{"compound": "amorphous InGaZnO_x (In/Ga/Zn molar ratio 1/4/1)", "system": "In atom (neighbours O at 2.01, 2.11, 2.22, 2.34 and 2.37 Å; nearest metal Ga at 2.94 Å; 2.32 Å from the defect) at an O vacancy (charge +1; the missing O was bonded to 3 In and 1 Ga; nearest metals Ga at 1.9 Å, In at 2.3 Å, In at 2.6 Å, In at 2.6 Å and Ga at 3.2 Å)", "method": "LAK on r2SCAN geometries", "remark": "not checked against measurements; a learned potential made the glass; the isotropic part lacks core polarization; this form is never the stable one in HSE06", "a_iso(¹¹⁵In) [MHz]": 635, "principal hyperfine parameter A_ii of ¹¹⁵In (smallest in magnitude) [MHz]": 614, "¹¹⁵In hyperfine interaction along the principal axis of second-strongest coupling [MHz]": 617, "principal hyperfine parameter A_ii of ¹¹⁵In (largest in magnitude) [MHz]": 676}
{"compound": "bare (0001)-oriented ruthenium surface", "system": "surface Ru atom (bonded to 9 Ru, and to Br of the adsorbate; level with the adsorbate-free surface's top heavy atom; one of 6 alike) beside reacted Br2 (split into 2 × Br (on Ru)), coverage = 0.99/nm2", "method": "r2SCAN+rVV10", "remark": "other products may be lower", "shortest Ru–Ru bond [Å]": 2.58, "longest Ru–Ru bond [Å]": 2.73, "bond length between surface Ru and adsorbate Br [Å]": 2.60}